transition-state theory on RPBE-D3(0) on r²SCAN+rVV10 geometries gives one F atom on free-standing monolayer 1H-WSe2 with one Se vacancy in the upper face (remark: not checked against measurements; bonds of the sheet break open; the atom probably desorbs more easily than it passes; rough, by a factor of ten or more; no tunnelling) a log10 of the rate of crossing the barrier through the sheet in s⁻¹ (from where it lands from above, 25 °C) of -68.9 and a log10 of the rate of crossing the barrier through the sheet in s⁻¹ (from where it lands from above, 400 °C) of -23.4.
transition-state theory on HSE06-D3(BJ) on r²SCAN+rVV10 geometries gives one H2O molecule on free-standing monolayer h-BN with a four-atom hole (one N and its three neighbours) whose 6 rim atoms each carry one H (remark: not checked against measurements; rough, by a factor of ten or more; no tunnelling) a log10 of the rate of crossing the barrier through the sheet in s⁻¹ (per opening, from the gas at 1 bar, 25 °C) of -6.9 and a log10 of the rate of crossing the barrier through the sheet in s⁻¹ (per opening, from the gas at 1 bar, 400 °C) of -0.5.
transition-state theory on rev-vdW-DF2 on r²SCAN+rVV10 geometries predicts that one F atom on free-standing graphene with a Stone-Wales defect (remark: not checked against measurements; bonds of the sheet break open; the atom probably desorbs more easily than it passes; rough, by a factor of ten or more; no tunnelling) has a log10 of the rate of crossing the barrier through the sheet in s⁻¹ (from where it lands, 25 °C) of -83.5 and a log10 of the rate of crossing the barrier through the sheet in s⁻¹ (from where it lands, 400 °C) of -30.1.